Computed values

At the r2SCAN meta-GGA level, HfNb3In10 in Amm2 (slab: large) (remark: −2.16 eV on another face) shows a ΔE_N* (r2SCAN) of -1.19 eV.